Simulation summary

Within WC+SOC, B2 RuAl (Pm-3m) (+0.75% biaxial strain in the (111) plane) is found to have a density of states within about 0.2 eV of the Fermi level of 0.781 states/eV per atom and a mean Fermi velocity of 5.523 10⁵ m/s.
Within PBEsol, TiC (Fm-3m) (on the lattice of HfC) is found to have a density of states within about 0.2 eV of the Fermi level of 0.177 states/eV per atom and a mean Fermi velocity of 5.293 10⁵ m/s.
TaWCN (R3m) was studied in PBEsol, where its density of states within about 0.2 eV of the Fermi level equals 0.317 states/eV per atom and its mean Fermi velocity equals 6.737 10⁵ m/s.
Within LDA, a sheet of HfZrVSe6 is found to have a density of states within about 0.2 eV of the Fermi level of 0.708 states/eV per atom, a spin polarisation near the Fermi level of 40.30 % and a largest spin moment on one atom of 1.552 μB.
Within PBE, tetragonal SrRuO3 (I4/mcm) is found to have a density of states within about 0.2 eV of the Fermi level of 0.437 states/eV per atom, a spin polarisation near the Fermi level of -36.00 % and an energy relative to the Cmcm structure of -34.07 meV/atom.
PtTaRu2 (Fm-3m) was studied in PBEsol, where its density of states within about 0.2 eV of the Fermi level equals 1.297 states/eV per atom and its mean Fermi velocity equals 3.038 10⁵ m/s.
Within PBEsol, La2RuAlO6 (P4/mmm) (under an applied pressure of 8 GPa) is found to have a density of states within about 0.2 eV of the Fermi level of 0.276 states/eV per atom.
LiIn2Ge2 (I41/amd) was studied in WC (remark: doubtful), where its density of states within about 0.2 eV of the Fermi level equals 0.343 states/eV per atom.